Crystal	Space group	System	Method	Remark	Reciprocal of the direction-averaged inverse hole effective mass [m0]
Ge2Sb2Se5	P-3m1	-	r²SCAN+rVV10	-	0.191
cubic CsGeI3	Pm-3m	-	PBEsol	doubtful: the gap is so narrow that the bands may be inverted	0.028
CaVAsO6	Cm	+1% biaxial strain in the (001) plane, other dimensions held	PBEsol	doubtful	6.446
CuPt-type In0.5Ga0.5P	-	under biaxial strain of +3% in the (0001) plane, other dimensions fixed	GLLB-SC	-	0.276
KLaTi2O6	P4/mmm	-1.5% biaxial strain in the (100) plane	LDA	doubtful	1.335
Cs2FBr	P4/mmm	-	PBE	doubtful	1.522
Zr2GeSiO8	I-4	-	mBJ	doubtful	1.778
ordered In0.5Ga0.5Se	P-6m2	under biaxial strain of +1.6% in the (0001) plane, other dimensions fixed	PBE+D3(BJ)	doubtful: the gap is so narrow that the bands may be inverted	0.103